Computed values

formula, symmetry, system, functional, remark, result
PbMgSe2, "P6_3mc, No. 186", -, r²SCAN, -, D_calc 5.045 g/cc; ⟨dNN⟩ 2.665 Å; unit-cell parameter a 4.266 Å; c-axis length 16.26 Å; mean interatomic distance between lead and its 4 nearest neighbouring atoms 2.970 Å
CuAl2S4, -, "sheet, two layers, parallel, S over a deeper S", PBE+D3(BJ), -, density of states within about 0.2 eV of the Fermi energy 0.310 states/eV per atom; bilayer binding energy 0.777 J m⁻²
NaLiAs2Se4, Cm, 1 + 1 superlattice, AM05, doubtful: it includes the strain energy of another functional's geometry, enthalpy of formation -0.51 eV per atom
Co2NiPtCu4, "P4mm, No. 99", 2/2 superlattice, GGA-PBE, -, theoretical band-gap energy 0.00 eV